formula  symmetry  system  method  remark  result
tetragonal ordered Sr0.5Ba0.5HfO3  P4/mmm, No. 123  -  MS2  doubtful  directionally averaged hole effective mass (harmonic mean) 1.245 mₑ
C7H5P  Pc  -  rVV10  -  isotropic shear modulus μ (Hill approximation) 3.59 GPa; VRH Young's modulus 9.54 GPa; isotropic Poisson ratio (VRH) 0.331
tetragonal NiGeOS  P4/nmm, No. 129  -  PBEsol+SOC  -  density of states N(E) averaged over approximately E_F ± 0.2 eV 0.471 states/eV per atom
cubic TaGaF3  Pm-3m, No. 221  -  DFT (PBEsol)  -  mean atomic volume 14.7 Å³/atom
tetragonal Mg3LiCu2  P4/mmm, No. 123  -  MN12-SX  -  calculated E_g 0.00 eV
monoclinic dicobalt triselenide (Co2Se3)  P2_1/m, No. 11  uniaxial ε_[001] = +1%, ε_⊥ = 0  DFT (r2SCAN)  -  density of states N(E) averaged over approximately E_F ± 0.2 eV 0.346 states/eV per atom
hexagonal Pd5Pt  P-62m, No. 189  at the lattice parameters of Pd5Ni  DFT (PBEsol)  -  bulk modulus B_0 272 GPa
tetragonal Pt2Ni2AgRu3  I4mm, No. 107  -  SevenNet-0 (machine-learned potential)  -  lowest zone-center optical phonon frequency (negative if imaginary) -132.2 1/cm
orthorhombic CsMg3ZnPAs2  Pmm2, No. 25  ε_biax = -1% in the (010) plane  GW (G0W0 from r²SCAN)  -  calculated E_g 1.90 eV
orthorhombic FeCo3Ag  Cmcm, No. 63  -  EAM (force field)  -  lowest zone-center optical phonon frequency (negative if imaginary) 91.21 1/cm
rhombohedral Au4In3Sn3Sb2  R3m, No. 160  ε_biax = +1% in the (0001) plane  PET-OMAD-S (machine-learned potential)  -  mean atomic volume 24.6 Å³/atom
orthorhombic AuPd3  Cmmm, No. 65  -  DFT (r2SCAN)  -  lattice constant a 5.596 Å; lattice parameter b 7.960 Å; c 2.796 Å; density ρ 13.77 g/cm³; mean nearest-neighbour (NN) spacing 2.796 Å; shortest Au–neighbor distance in the first coordination shell 2.796 Å
Y3Co4As4  Immm  -  DFT (PBEsol)  -  Debye temperature Θ_D from the average sound velocity 396.2 K
Ta2VFe3  R-3m  +1.5% biaxial strain in the (0001) plane  DFT (r2SCAN)  doubtful  mean atomic volume 14.0 Å³/atom
La4Al3In  C2/m  -  r²SCAN+SOC  -  calculated E_g 0.00 eV
triclinic ordered SrPb2O2Br0.5Cl1.5  P1, No. 1  ε_biax = -2% in the (001) plane  rev-vdW-DF2  -  directionally averaged hole effective mass (harmonic mean) 2.542 mₑ; E_strain 3.557 meV/atom; average of the two in-plane principal stresses (tension taken as positive) -1.054 GPa
orthorhombic GdCoGe3  Pmn2_1, No. 31  -  DFT (r2SCAN)  -  magnetic moment 1.40 μB per atom
TiTaIrCo5  Pmm2  -  SCAN  -  density of states N(E) averaged over approximately E_F ± 0.2 eV 0.696 states/eV per atom
PbTeWO6  P3  -  PET-OMat-S (machine-learned potential)  -  lowest zone-center optical phonon frequency (negative if imaginary) 69.09 1/cm
monoclinic BaPb2O3  C2/c, No. 15  under an applied pressure of 2 GPa  MS1  -  median optical excitation energy 5.179 eV
Mg8Ag6AlSn  I4/mmm  -  DFT (PBEsol)  -  mean atomic volume 18.6 Å³/atom
monoclinic Ta2Se3  P2_1/m, No. 11  ε_biax = -1.5% in the (100) plane  DFT (PBEsol)  -  density of states N(E) averaged over approximately E_F ± 0.2 eV 0.355 states/eV per atom; E_strain 5.427 meV/atom; average of the two in-plane principal stresses (tension taken as positive) -3.113 GPa
rhombohedral Nb3Ru4In  R-3m, No. 166  ε_biax = -0.75% in the (0001) plane  DFT (r2SCAN)  -  lattice constant a 4.438 Å; c 22.17 Å; density ρ 10.51 g/cm³; mean nearest-neighbour (NN) spacing 2.700 Å; shortest Nb–neighbor distance in the first coordination shell 2.686 Å; longest Nb–neighbour distance in the first coordination sphere 3.169 Å
SeOH2  Pca21  at 6 GPa  HSE06+D3  doubtful  directionally averaged hole effective mass (harmonic mean) 1.208 mₑ